DFT results

DFT-r2SCAN predicts that a Ga atom (bonded to 4 O at 1.81 to 1.91 Å) in amorphous InGaZnO$_4$ with a low mass density of 5.24 g cm⁻³ (defect-free, quenched sample 5) (remark: such values missed their lab check; a learned potential made the glass) has a nuclear quadrupole coupling constant C_Q of ⁷¹Ga of 18.3 MHz and a quadrupolar asymmetry parameter η$_Q$ of 0.18.